First-principles data

With DFT (PBEsol), we obtain for tetragonal Pb4Zr3TiO12 (P4/mmm, No. 123) (under an applied pressure of 2 GPa) a CBM effective mass of 0.77 mₑ.